Simulation summary

reconstructed amorphous SiO2 with free OH, plus 2.8 HCl per nm², recoil ejection of H2O from the surface, kick along the outward normal to the group H2O as a whole, which has no covalent bonds to the surface and whose O lies 0.83 Å below the highest atom, 1.45 nm² cell at 0 K, one trajectory after a recoil of 1.018 eV by r2SCAN molecular dynamics (remark: may be off, as the trajectory didn't conserve energy well; a learned potential made the glass) => kinetic energy of the H2O along the normal (at 133.3 fs) 0.37 eV, kinetic energy of the H2O along the normal (at 158.8 fs) 0.31 eV